amorphous Al2O3 with 7.2×10¹⁴ OH/cm², bis(cyclopentadienyl)dihydridomolybdenum adsorbed, surface cell area 1.11 nm², p = 10 Pa by transition-state theory on ωB97M-V//r²SCAN+rVV10 (remark: not checked against measurements; one patch of a glass that a learned potential made; the slab has a lower form) → log10 of the equilibrium fractional coverage by the intact molecule at 250 °C, ignoring reactions -2.5